First-principles data

CrNi2 in P63/mmc, on the lattice of CrRh2; HSE06; calculated electronic band gap 0.00 eV
RbScZnBr4Cl2 in No. 5; B1WC; calculated electronic band gap 4.27 eV
AgMgCuS2 in No. 49, under an applied pressure of 1.5 GPa; DD-RSH-CAM; calculated electronic band gap 3.28 eV
SrGeF6 in Fm-3m; r2SCAN+rVV10+SOC; calculated electronic band gap 7.23 eV
In3NAsSb in Cm; MS1; calculated electronic band gap 0.00 eV
Y2Ag in No. 140; rev-vdW-DF2; calculated electronic band gap 0.00 eV
ScInAl2N4 in No. 115, (001) plane strained biaxially by +2.4%, remaining dimensions unchanged; HSEsol; calculated electronic band gap 2.81 eV
BaCaOS in No. 186; PBEsol+U; calculated electronic band gap 3.26 eV
ordered Ba5In0.5Ga0.5 in No. 139; r²SCAN; calculated electronic band gap 0.00 eV
Ag2PbTe3 in No. 44; HISS; calculated electronic band gap 0.00 eV
Sc2GaAlN4 in No. 12, under an applied pressure of 4 GPa; HSE06; calculated electronic band gap 2.26 eV
BaTe in No. 221; GW (G₀W₀@HSE06); calculated electronic band gap 1.94 eV
InBiV2O8 in No. 119; HSE06; calculated electronic band gap 3.41 eV
K3OI in No. 123; HSE06; calculated electronic band gap 2.25 eV
Cu2GeCl6 in R-3, on the lattice of Cu2SnCl6; LDA; calculated electronic band gap 0.61 eV
Al2Pt in No. 140; SCAN+rVV10; calculated electronic band gap 0.00 eV [expt.: Al2Pt (Fm-3m): band gap = 0 eV (a metal, no gap)]